Computed values

[HSE12s] rhombohedral BaZn2Al(11-20) (No. 166), 8.8 Å thin film: workfunction = 3.2 eV